Relaxed structures from a DFT study of Hf on Si's site at the 90° Shockley partial in Si (Fd-3m)

They can include metastable forms and reference structures, such as a clean host or a free molecule. Learned potentials proposed many of the starting structures, and made any amorphous part.

The defect in the dipole's cell (HfSi575, charge +2), relaxed in r2SCAN:
576
Lattice="18.8602 -18.9094 0.0129 21.0645 18.9094 -0.0214 0 0 15.3992" pbc="T T T"
Si 19.631 -16.146 0.01
Si 21.823 -15.345 0.015
Si 21.731 -12.986 0.012
Si 17.275 -12.208 0.009
Si 23.918 -12.158 0.013
Si 10.543 -9.874 0.007
Si 17.254 -9.842 0.01
Si 23.897 -9.814 0.012
Si 19.481 -9.055 0.011
Si 19.52 -6.693 0.016
Si 26.131 -6.694 0.011
Si 8.264 -5.883 0.005
Si 15.069 -5.903 0.006
Si 21.748 -5.901 0.015
Si 28.344 -5.941 0.033
Si 15.172 -3.536 0.008
Si 21.861 -3.542 0.02
Si 3.686 -2.754 0.012
Si 17.447 -2.762 0.012
Si 24.094 -2.745 0.02
Si 17.746 -0.413 0.021
Si 24.38 -0.396 0.009
Si 1.083 0.4 0.018
Si 19.985 0.394 0.009
Si 20.259 2.745 0.014
Si 26.967 2.724 0.013
Si 7.335 2.793 0.001
Si 13.743 2.889 0.02
Si 29.272 3.445 0.04
Si 22.504 3.544 0.017
Si 15.954 3.595 0.012
Si 29.337 5.838 0.02
Si 16.017 5.93 0.012
Si 22.616 5.905 0.009
Si 31.587 6.63 -0.012
Si 18.227 6.701 0.006
Si 24.857 6.685 0.013
Si 18.253 9.047 0.004
Si 11.641 9.062 -0.008
Si 24.893 9.052 0.002
Si 13.853 9.809 0.022
Si 20.46 9.843 -0.003
Si 27.128 9.834 0.009
Si 13.834 12.14 0.05
Si 20.43 12.2 -0.01
Si 27.107 12.21 -0.005
Si 16.032 12.917 -0.014
Si 22.638 12.994 -0.011
Si 22.541 15.355 -0.016
Si 28.407 -3.6 0.057
Si 30.615 -2.875 0.129
Si 3.346 -0.395 0.073
Si 7.627 0.429 0.071
Si 13.351 0.607 0.268
Si 31.016 -0.598 0.567
Si 11.135 0.614 1.258
Si 33.256 -0.595 1.602
Si 11.724 -3.428 1.806
Si 10.575 2.865 1.763
Si 16.301 -16.148 1.92
Si 18.508 -15.346 1.931
Si 18.409 -12.988 1.931
Si 25.018 -12.955 1.924
Si 13.882 -12.261 1.928
Si 20.62 -12.199 1.934
Si 13.886 -9.867 1.924
Si 20.592 -9.84 1.934
Si 27.185 -9.816 1.912
Si 16.127 -9.067 1.937
Si 29.406 -9.098 1.931
Si 9.43 -9.044 1.935
Si 22.801 -9.041 1.938
Si 29.405 -6.778 1.942
Si 16.166 -6.69 1.942
Si 22.834 -6.689 1.941
Si 9.438 -6.638 1.925
Si 18.413 -5.912 1.942
Si 25.049 -5.907 1.936
Si 11.69 -5.828 1.867
Si 25.145 -3.553 1.945
Si 4.838 -3.529 1.941
Si 18.523 -3.547 1.949
Si 33.735 -2.876 1.898
Si 20.774 -2.754 1.945
Si 14.062 -2.706 1.913
Si 21.025 -0.399 1.947
Si 23.277 0.402 1.927
Si 37.694 0.402 1.879
Si 16.968 2.744 1.94
Si 4.069 2.764 1.929
Si 23.599 2.751 1.943
Si 32.704 3.378 1.913
Si 19.191 3.538 1.941
Si 6.224 3.61 1.904
Si 12.711 3.725 1.925
Si 32.706 5.795 1.908
Si 19.298 5.895 1.933
Si 25.974 5.889 1.938
Si 12.732 6.033 1.933
Si 14.951 6.726 1.936
Si 21.52 6.694 1.932
Si 8.34 6.769 1.866
Si 28.263 9.039 1.934
Si 14.957 9.053 1.943
Si 21.559 9.056 1.925
Si 17.158 9.834 1.928
Si 23.782 9.848 1.924
Si 17.128 12.176 1.924
Si 23.761 12.215 1.917
Si 19.317 12.985 1.913
Si 25.984 13.013 1.919
Si 19.218 15.338 1.902
Si 21.403 16.145 1.904
Si 21.071 18.502 1.904
Si 31.601 -6.021 2.008
Si 27.359 -2.781 1.972
Si 7.064 -2.704 1.952
Si 14.533 -0.377 2.015
Si 27.565 -0.418 1.953
Si 4.474 0.417 1.994
Si 16.753 0.391 1.971
Si 30.355 2.633 2.004
Si 25.879 3.517 1.952
Si 28.236 6.641 1.958
Si 31.578 -3.696 2.068
Si 6.788 -0.339 2.105
Si 29.777 0.322 2.314
Si 11.238 -0.343 3.466
Si 34.242 0.338 3.615
Si 36.555 -0.418 3.749
Si 9.466 3.682 3.698
Si 15.054 -13.011 3.847
Si 26.087 -9.068 3.845
Si 12.774 -9.034 3.842
Si 12.794 -6.634 3.823
Si 34.814 -3.602 3.848
Si 10.665 -2.65 3.755
Si 1.088 0.406 3.83
Si 33.973 2.702 3.804
Si 13.683 2.778 3.832
Si 36.197 3.531 3.819
Si 9.445 6.008 3.769
Si 31.6 6.634 3.842
Si 18.244 9.028 3.848
Si 24.909 9.072 3.847
Si 20.45 9.834 3.848
Si 27.147 9.873 3.847
Si 20.422 12.193 3.837
Si 27.15 12.262 3.839
Si 16.022 12.959 3.844
Si 22.628 12.987 3.838
Si 22.525 15.346 3.828
Si 18.109 16.146 3.817
Si 19.632 -16.143 3.857
Si 21.824 -15.342 3.864
Si 21.724 -12.989 3.86
Si 17.278 -12.215 3.855
Si 23.92 -12.193 3.858
Si 10.545 -9.871 3.856
Si 17.257 -9.849 3.857
Si 23.886 -9.848 3.859
Si 19.483 -9.062 3.859
Si 19.521 -6.7 3.863
Si 26.093 -6.739 3.86
Si 28.309 -6.038 3.86
Si 15.056 -5.874 3.865
Si 21.745 -5.905 3.865
Si 8.328 -5.802 3.858
Si 28.329 -3.729 3.876
Si 15.132 -3.498 3.875
Si 21.854 -3.548 3.868
Si 8.316 -3.387 3.85
Si 3.662 -2.762 3.855
Si 24.079 -2.758 3.868
Si 17.425 -2.749 3.877
Si 3.324 -0.402 3.862
Si 17.719 -0.399 3.939
Si 24.288 -0.401 3.868
Si 13.436 0.42 3.909
Si 19.983 0.393 3.903
Si 26.503 0.374 3.852
Si 20.264 2.745 3.868
Si 26.973 2.706 3.893
Si 7.29 2.894 3.856
Si 15.903 3.538 3.86
Si 22.508 3.545 3.866
Si 29.348 5.825 3.903
Si 15.997 5.888 3.856
Si 22.623 5.91 3.856
Si 18.21 6.676 3.856
Si 24.865 6.697 3.856
Si 11.641 6.768 3.856
Si 11.638 9.088 3.862
Si 13.86 9.806 3.872
Si 13.846 12.13 3.895
Si 30.468 -2.875 4.004
Si 29.31 3.423 3.957
Si 7.7 0.605 4.119
Si 29.903 -0.627 4.52
Si 9.905 0.604 5.123
Si 27.708 -0.608 5.582
Si 10.442 2.849 5.63
Si 11.716 -3.436 5.74
Si 33.434 -0.43 5.658
Si 37.679 0.396 5.678
Si 8.352 6.749 5.718
Si 19.223 15.344 5.741
Si 21.089 18.51 5.729
Si 16.288 -16.153 5.769
Si 18.5 -15.356 5.782
Si 18.403 -12.995 5.784
Si 25.016 -12.941 5.797
Si 13.935 -12.206 5.774
Si 20.614 -12.208 5.787
Si 13.913 -9.829 5.766
Si 20.583 -9.85 5.788
Si 27.191 -9.826 5.766
Si 22.792 -9.059 5.784
Si 29.4 -9.066 5.796
Si 9.43 -9.044 5.782
Si 16.148 -9.049 5.78
Si 16.182 -6.681 5.781
Si 22.818 -6.71 5.791
Si 29.4 -6.743 5.805
Si 9.438 -6.643 5.781
Si 31.608 -6.01 5.826
Si 18.427 -5.908 5.788
Si 25.029 -5.941 5.786
Si 11.685 -5.832 5.762
Si 25.096 -3.603 5.798
Si 4.822 -3.544 5.772
Si 18.538 -3.548 5.791
Si 27.306 -2.893 5.787
Si 20.787 -2.752 5.796
Si 33.707 -2.795 5.757
Si 7.035 -2.706 5.766
Si 14.025 -2.699 5.824
Si 21.068 -0.401 5.816
Si 4.313 0.41 5.813
Si 23.303 0.406 5.814
Si 16.953 2.741 5.793
Si 4.069 2.776 5.778
Si 23.597 2.758 5.794
Si 19.185 3.529 5.789
Si 25.867 3.535 5.796
Si 32.85 3.511 5.762
Si 6.23 3.631 5.799
Si 12.656 3.579 5.759
Si 12.7 5.925 5.767
Si 19.296 5.889 5.781
Si 25.968 5.903 5.784
Si 32.779 5.886 5.762
Si 14.92 6.672 5.778
Si 21.52 6.687 5.78
Si 28.219 6.684 5.79
Si 14.947 9.006 5.78
Si 21.558 9.049 5.771
Si 28.256 9.066 5.774
Si 17.149 9.81 5.767
Si 23.781 9.84 5.771
Si 17.129 12.157 5.752
Si 23.756 12.206 5.761
Si 19.315 12.984 5.757
Si 25.977 13 5.762
Si 21.411 16.149 5.752
Si 31.583 -3.684 5.873
Si 6.523 -0.372 5.879
Si 16.596 0.398 5.867
Si 30.626 2.687 5.861
Si 14.271 -0.339 5.957
Si 31.268 0.38 6.109
Si 9.81 -0.374 7.31
Si 34.828 -3.641 7.645
Si 10.414 -2.681 7.597
Si 36.724 -0.417 7.646
Si 26.792 0.342 7.604
Si 34.52 0.389 7.554
Si 9.46 3.674 7.59
Si 9.436 5.998 7.646
Si 19.629 -16.146 7.711
Si 21.822 -15.347 7.716
Si 15.063 -12.993 7.706
Si 21.729 -12.987 7.713
Si 17.286 -12.202 7.712
Si 23.917 -12.159 7.714
Si 10.55 -9.857 7.709
Si 17.259 -9.835 7.712
Si 23.895 -9.815 7.713
Si 19.486 -9.052 7.714
Si 12.786 -9.049 7.693
Si 26.104 -9.035 7.692
Si 12.819 -6.665 7.674
Si 19.524 -6.688 7.719
Si 26.13 -6.693 7.711
Si 8.264 -5.882 7.705
Si 15.075 -5.897 7.709
Si 21.752 -5.898 7.719
Si 28.344 -5.933 7.729
Si 28.396 -3.589 7.741
Si 8.189 -3.508 7.695
Si 15.177 -3.531 7.712
Si 21.864 -3.537 7.725
Si 3.687 -2.754 7.711
Si 17.454 -2.759 7.719
Si 24.098 -2.744 7.72
Si 17.759 -0.41 7.735
Si 24.471 -0.401 7.677
Si 1.078 0.4 7.711
Si 20.005 0.391 7.733
Si 20.262 2.744 7.718
Si 27.024 2.709 7.68
Si 34.005 2.72 7.696
Si 7.333 2.792 7.701
Si 13.741 2.889 7.721
Si 22.507 3.541 7.719
Si 29.322 3.479 7.7
Si 36.221 3.549 7.69
Si 15.951 3.595 7.713
Si 16.016 5.93 7.71
Si 22.617 5.903 7.709
Si 29.354 5.864 7.694
Si 11.641 6.74 7.688
Si 18.226 6.7 7.702
Si 24.858 6.684 7.709
Si 31.607 6.653 7.685
Si 18.254 9.045 7.693
Si 11.639 9.065 7.696
Si 24.894 9.053 7.7
Si 13.863 9.781 7.701
Si 20.459 9.845 7.693
Si 27.126 9.84 7.702
Si 13.853 12.102 7.707
Si 20.43 12.202 7.683
Si 27.106 12.214 7.692
Si 16.033 12.927 7.67
Si 22.638 12.996 7.686
Si 22.542 15.356 7.679
Si 18.121 16.128 7.666
Si 30.615 -2.869 7.841
Si 3.344 -0.396 7.771
Si 7.625 0.428 7.77
Si 13.349 0.607 7.969
Si 31.113 -0.597 8.283
Si 11.132 0.614 8.958
Si 33.375 -0.646 9.317
Si 11.724 -3.426 9.507
Si 10.572 2.865 9.462
Si 16.309 -16.148 9.633
Si 18.515 -15.345 9.639
Si 18.412 -12.986 9.636
Si 25.018 -12.954 9.625
Si 13.893 -12.249 9.63
Si 20.623 -12.196 9.637
Si 13.893 -9.857 9.626
Si 20.596 -9.836 9.637
Si 27.183 -9.815 9.614
Si 16.133 -9.061 9.639
Si 29.4 -9.089 9.636
Si 9.431 -9.039 9.636
Si 22.806 -9.035 9.64
Si 29.399 -6.764 9.646
Si 16.173 -6.684 9.645
Si 22.844 -6.681 9.643
Si 9.439 -6.635 9.626
Si 18.421 -5.906 9.646
Si 25.061 -5.895 9.638
Si 11.69 -5.825 9.568
Si 4.837 -3.531 9.642
Si 25.158 -3.539 9.647
Si 33.772 -2.946 9.606
Si 14.062 -2.704 9.614
Si 23.391 0.389 9.632
Si 37.718 0.405 9.588
Si 16.967 2.749 9.642
Si 23.624 2.746 9.632
Si 4.069 2.764 9.63
Si 32.727 3.403 9.611
Si 19.191 3.541 9.641
Si 25.904 3.502 9.622
Si 6.223 3.61 9.605
Si 12.708 3.725 9.624
Si 32.718 5.816 9.611
Si 19.297 5.897 9.631
Si 25.984 5.88 9.623
Si 12.731 6.033 9.633
Si 14.951 6.725 9.635
Si 21.52 6.695 9.631
Si 28.238 6.655 9.636
Si 8.339 6.769 9.567
Si 28.262 9.047 9.624
Si 14.958 9.052 9.639
Si 21.558 9.057 9.623
Si 17.162 9.825 9.616
Si 23.782 9.848 9.622
Si 17.133 12.164 9.602
Si 23.76 12.214 9.616
Si 19.322 12.977 9.609
Si 25.983 13.011 9.619
Si 19.227 15.33 9.59
Si 21.411 16.142 9.603
Si 21.088 18.501 9.612
Si 31.628 -6.113 9.663
Si 31.624 -3.815 9.707
Si 18.536 -3.541 9.655
Si 27.377 -2.763 9.664
Si 7.062 -2.705 9.652
Si 20.792 -2.748 9.653
Si 14.531 -0.376 9.716
Si 21.098 -0.398 9.654
Si 27.652 -0.413 9.656
Si 4.472 0.416 9.694
Si 16.749 0.395 9.674
Si 30.376 2.723 9.67
Si 6.786 -0.339 9.804
Si 29.824 0.434 9.914
Si 11.234 -0.343 11.165
Si 34.329 0.331 11.364
Si 9.466 3.682 11.398
Si 12.773 -9.034 11.543
Si 26.097 -9.049 11.547
Si 12.795 -6.634 11.524
Si 34.858 -3.671 11.543
Si 10.663 -2.65 11.454
Hf 31.587 -0.632 11.531
Si 36.611 -0.449 11.467
Si 1.097 0.407 11.539
Si 33.95 2.686 11.524
Si 13.683 2.779 11.531
Si 36.187 3.521 11.529
Si 9.445 6.008 11.468
Si 31.595 6.636 11.544
Si 24.871 6.69 11.546
Si 18.241 9.03 11.546
Si 24.91 9.066 11.543
Si 20.449 9.832 11.548
Si 27.149 9.866 11.547
Si 20.421 12.19 11.539
Si 27.149 12.257 11.54
Si 16.041 12.908 11.537
Si 22.628 12.984 11.539
Si 22.524 15.343 11.532
Si 18.134 16.117 11.518
Si 19.639 -16.142 11.563
Si 21.829 -15.338 11.567
Si 15.045 -13.019 11.553
Si 21.73 -12.983 11.562
Si 17.274 -12.219 11.559
Si 23.926 -12.184 11.559
Si 10.546 -9.869 11.558
Si 17.257 -9.851 11.559
Si 23.896 -9.835 11.561
Si 19.485 -9.059 11.561
Si 19.53 -6.696 11.565
Si 26.114 -6.712 11.564
Si 28.324 -5.977 11.573
Si 15.056 -5.874 11.566
Si 21.758 -5.895 11.568
Si 8.326 -5.803 11.559
Si 28.345 -3.647 11.589
Si 15.133 -3.497 11.575
Si 21.882 -3.537 11.574
Si 8.315 -3.388 11.551
Si 30.544 -3 11.611
Si 3.662 -2.764 11.558
Si 17.427 -2.747 11.575
Si 24.117 -2.737 11.581
Si 3.33 -0.404 11.566
Si 17.73 -0.398 11.631
Si 24.425 -0.389 11.6
Si 13.431 0.422 11.607
Si 20.001 0.394 11.587
Si 26.699 0.383 11.634
Si 20.272 2.747 11.562
Si 26.983 2.735 11.58
Si 7.29 2.894 11.556
Si 15.901 3.545 11.562
Si 22.52 3.542 11.554
Si 29.283 3.481 11.626
Si 15.994 5.896 11.561
Si 22.627 5.907 11.551
Si 29.338 5.862 11.586
Si 18.209 6.679 11.554
Si 11.64 6.768 11.555
Si 11.637 9.089 11.561
Si 13.862 9.795 11.575
Si 13.851 12.115 11.597
Si 7.7 0.604 11.819
Si 9.904 0.605 12.823
Si 10.443 2.849 13.33
Si 11.714 -3.437 13.439
Si 33.785 -2.863 13.449
Si 33.44 -0.533 13.398
Si 37.692 0.394 13.398
Si 8.355 6.753 13.417
Si 21.098 18.508 13.437
Si 16.286 -16.157 13.475
Si 18.498 -15.354 13.484
Si 18.406 -12.993 13.485
Si 25.019 -12.938 13.497
Si 13.892 -12.251 13.475
Si 20.618 -12.2 13.487
Si 13.892 -9.861 13.465
Si 20.593 -9.838 13.488
Si 27.195 -9.821 13.465
Si 16.132 -9.067 13.48
Si 29.403 -9.059 13.493
Si 9.427 -9.047 13.483
Si 22.805 -9.037 13.484
Si 16.175 -6.695 13.479
Si 22.847 -6.68 13.492
Si 29.405 -6.731 13.506
Si 9.436 -6.646 13.481
Si 31.619 -6.015 13.535
Si 18.421 -5.915 13.485
Si 25.065 -5.888 13.49
Si 11.683 -5.834 13.462
Si 18.538 -3.553 13.487
Si 4.822 -3.547 13.474
Si 25.18 -3.532 13.505
Si 20.789 -2.753 13.491
Si 7.034 -2.707 13.467
Si 14.022 -2.699 13.522
Si 27.408 -2.75 13.528
Si 21.074 -0.401 13.5
Si 27.886 -0.425 13.537
Si 4.318 0.411 13.516
Si 23.313 0.407 13.494
Si 30.439 2.611 13.533
Si 16.954 2.743 13.489
Si 4.074 2.777 13.479
Si 23.596 2.759 13.49
Si 32.734 3.398 13.471
Si 19.188 3.533 13.483
Si 25.863 3.541 13.492
Si 6.234 3.633 13.499
Si 12.657 3.579 13.458
Si 32.724 5.808 13.462
Si 12.701 5.924 13.466
Si 19.296 5.893 13.479
Si 25.964 5.906 13.483
Si 14.917 6.682 13.486
Si 21.522 6.686 13.476
Si 28.218 6.675 13.5
Si 14.941 9.019 13.497
Si 21.558 9.048 13.471
Si 28.255 9.058 13.48
Si 17.15 9.802 13.474
Si 23.782 9.836 13.47
Si 17.131 12.142 13.466
Si 23.756 12.202 13.462
Si 19.315 12.975 13.463
Si 25.977 12.996 13.464
Si 19.225 15.333 13.458
Si 21.411 16.145 13.457
Si 31.62 -3.692 13.563
Si 6.526 -0.373 13.58
Si 16.593 0.4 13.554
Si 14.269 -0.339 13.652
Si 30.3 0.215 13.754
Si 9.812 -0.374 15.011
Si 10.415 -2.682 15.296
Si 36.686 -0.421 15.336
Si 34.462 0.372 15.268
Si 9.462 3.675 15.289
Si 9.437 5.999 15.344
Si 15.05 -13.006 15.402
Si 12.777 -9.061 15.391
Si 26.105 -9.035 15.39
Si 12.814 -6.674 15.371
Si 34.829 -3.662 15.389
Si 8.19 -3.508 15.395
Si 26.647 0.374 15.374
Si 33.969 2.697 15.383
Si 36.191 3.539 15.382
Si 11.644 6.738 15.385
Si 18.113 16.128 15.376
